Simulation summary

formula	case	functional	remark	standard ΔG at 25 °C [kJ/mol]
aqueous conversion of [VOCl(OH)2(H2O)]⁻ (trigonal bipyramidal, doublet) to [VOCl(OH)2]⁻ (tetrahedral, doublet)	balanced by liquid water	LC-ωPBE-D3(BJ)/SMD//B3LYP-D4 with no outer waters	not checked against measurements	12.9
aqueous conversion of [Ti(H3SiO4)(OH)2(H2O)3]⁺ (distorted octahedral, singlet, ligand bound by 1 O, protonated at O ×3) to [Ti(H3SiO4)(OH)2(H2O)2]⁺ (trigonal bipyramidal, singlet, ligand bound by 1 O, protonated at O ×3)	balanced by liquid water; ligand, in any protonation state: silicate	LC-ωPBE-D3(BJ)/SMD//B3LYP-D4 with no outer waters	not checked against measurements	16.7
the aqueous conversion of [Ce(C2H3O2)(H2O)7]²⁺ (tricapped trigonal prismatic, doublet, ligand bound by 2 carboxyl O) to [Ce(C2H3O2)(H2O)8]²⁺ (capped square antiprismatic, doublet, ligand bound by 1 carboxyl O)	balanced by liquid water; ligand, in any protonation state: acetate	LC-ωPBE-D3(BJ)/SMD//B3LYP-D4 with no outer waters	not checked against measurements	8.7
aqueous conversion of [Ta(C3H6NO3)(OH)4] (octahedral, singlet, ligand bound by 1 alcohol O and 1 carboxyl O, protonated at amine N) to [Ta(C3H5NO3)(OH)3(H2O)] (pentagonal bipyramidal, singlet, ligand bound by 1 alcohol O, 1 amine N and 1 carboxyl O)	balanced by liquid water; ligand, in any protonation state: L-serinate	PBE0-D3(BJ)/SMD//B3LYP-D4 with no outer waters	not checked against measurements	16.9